DFT results

Compound, Method, Work of separation [J/m^2], Shortest distance across the interface [angstrom], Interfacial dipole energy [eV]
F-43m GaN(110) on Ia-3 Dy2O3(110), r2SCAN+rVV10, 1.69, 1.86, 2.30